First-principles data

crystal; symmetry; method; result; observed
Al2Cu3Pd4; P-3m1; r²SCAN; bulk modulus B0 172 GPa; -
AuPd2Zr2; Cmcm; r²SCAN; "Re(ε) at 633 nm 5.4; Im(ε) at 633 nm 13"; -
Au2NdGe2; I4/mmm; r²SCAN; "electric field gradient Vzz at Ge 3.65 ×10²¹ V/m²; EFG asymmetry parameter η at the Ge site 0.00; size of the Ge NMR quadrupolar coupling CQ 17.3 MHz; highest zero-field quadrupole resonance frequency of the Ge nuclei 2.88 MHz"; -
Pt3PdCo2; P-3m1; r²SCAN; magnetic moment per atom 0.00 μB/atom; -
calcium tetrafluoroberyllate; I41/amd; r²SCAN; computed minimum vertical gap between the valence and conduction bands 8.95 eV; -
Rb3LiSe2; Ibam; r2SCAN+SOC; band gap Eg including spin-orbit coupling (r2SCAN) 2.22 eV; -
pyrophyllite dehydroxylate (Al2Si4O11); -; r2SCAN+rVV10; "stiffness matrix element C45 2.6 GPa; stiffness matrix element C46 0.5 GPa; stiffness matrix element C56 0.3 GPa"; -
PuAc3Rb3S8; R-3m; r2SCAN+rVV10; saturation magnetic polarisation Js 0.093 T; -
η-uranic oxide; -; r²SCAN; formation energy -3.22 eV per atom; UO3 (orthorhombic): formation enthalpy -1223.8 kJ/mol (298 K)
MgW2O6; Pmn21; HSE; maximum magnitude of the atomic-sphere moment μ(W) 0.36 Bohr magnetons; -
CaSc2Rh3; P4/mmm; r²SCAN; volume per atom 17.5 Å^3/atom; -
AlNiScN; P4/nmm; r²SCAN; "average atomic basin volume of scandium from Bader analysis 10.0 Å^3; average atomic basin volume of nickel from Bader analysis 17.9 Å^3; average atomic basin volume of aluminum from Bader analysis 7.5 Å^3; average atomic basin volume of nitrogen from Bader analysis 15.8 Å^3"; -
Sn7Ni2Nd3; Cmmm; r²SCAN; "electric field gradient Vzz at Ni -0.57 ×10²¹ V/m²; EFG asymmetry parameter η at the Ni site 0.88; size of the Ni NMR quadrupolar coupling CQ 2.22 MHz; highest zero-field quadrupole resonance frequency of the Ni nuclei 1.25 MHz"; -
CsPo2O6; Fd-3m; r²SCAN; DOS at the Fermi level 0.049 per eV per atom; -
Rb3SbCl6; P21/c; r2SCAN+rVV10; "average atomic basin volume of rubidium from Bader analysis 28.6 Å^3; average atomic basin volume of antimony from Bader analysis 18.4 Å^3; average atomic basin volume of chlorine from Bader analysis 36.7 Å^3"; -
Cd2HgSrF8; Pmmm; r²SCAN; "energy above the convex hull 15 meV atom⁻¹; cohesive energy of the solid 3.65 eV per atom; crystallographic density Dx 6.53 g/cm3; spin-orbit-corrected formation energy per atom -2.689 eV per atom"; -